Computed values

| Compound | Symmetry | Case | Method | Remark | Result | measured |
|---|---|---|---|---|---|---|
| ScBiS3 | R3c | - | HSE06 | doubtful: two programs disagree under PBEsol | directionally averaged hole effective mass (harmonic mean) 0.949 m_e | - |
| rhombohedral Al5In2P5As2 | R3m | - | r²SCAN | - | directionally averaged hole effective mass (harmonic mean) 0.366 m_e | - |
| cubic CdMgRb2F6 | Fm-3m | (001) in-plane biaxial strain of -1% | HSE06 | doubtful: two programs disagree under PBEsol | directionally averaged hole effective mass (harmonic mean) 6.533 m_e | - |
| cadmium silicon diphosphide chalcopyrite | - | uniaxial [110] strain of -2.4% | mTASK | - | directionally averaged hole effective mass (harmonic mean) 0.386 m_e | unstrained CdSiP2 (chalcopyrite, I-42d): hole mass = 0.7 m_e |
| monoclinic benzene (C6H6) | - | (001) in-plane biaxial strain of +1.5% | r2SCAN+D3(BJ)-ATM | doubtful | directionally averaged hole effective mass (harmonic mean) 2.602 m_e | - |
| Ga2SSe2 | C2/m | - | TASK | - | directionally averaged hole effective mass (harmonic mean) 0.548 m_e | - |
| cubic CoTaSi | F-43m | - | r2SCAN+rVV10 | doubtful | directionally averaged hole effective mass (harmonic mean) 0.671 m_e | - |
| Sc2VAsO8 | Amm2 | - | r²SCAN | doubtful | directionally averaged hole effective mass (harmonic mean) 2.030 m_e | - |
| triclinic CuAg2PO4 | P1 | uniaxial [001] strain of +1.6% | PBEsol | - | directionally averaged hole effective mass (harmonic mean) 2.392 m_e; strain energy per atom 0.444 meV atom⁻¹; uniaxial stress (tension positive) 0.922 GPa | - |
| orthorhombic Pb2InYO7 | Imma | - | PBEsol | doubtful: the gap is so narrow that the bands may be inverted | directionally averaged hole effective mass (harmonic mean) 0.972 m_e | - |
| trigonal Mn2GeBr6 | P-31c | - | r2SCAN+rVV10 | doubtful | directionally averaged hole effective mass (harmonic mean) 1.421 m_e | - |
| triclinic AlGaCaSe2TeS | P1 | - | PBEsol | doubtful | directionally averaged hole effective mass (harmonic mean) 1.228 m_e | - |